Computed values

According to rev-vdW-DF2, the reaction CH3C(C)CHC(CH2)CH3* + O* → CH3C(C)CHC(CH)CH3* + OH* on Ru(0001) (remark: this method missed its lab check) has an activation barrier with respect to the separately adsorbed reactants of 1.49 eV.

At the RPBE//rev-vdW-DF2 level, the surface reaction CH₂CHCHCH₂(ads) + O(ads) → CH₂CHCCH₂(ads) + OH(ads) on Mo(110) shows an activation barrier with respect to the separately adsorbed reactants of 1.42 eV.